BaSn3S4 [R-3m] / derived from AFQMC on cohesion (with the RPA's size correction) / electron correlation contribution to the cohesive energy 2.05 eV per atom
Sr3CaS4 [Cmmm] / derived from AFQMC on cohesion (with the RPA's size correction) / electron correlation contribution to the cohesive energy 1.30 eV per atom
HgCd2O3 [R-3m] / derived from AFQMC on cohesion (with the RPA's size correction) / electron correlation contribution to the cohesive energy 1.73 eV per atom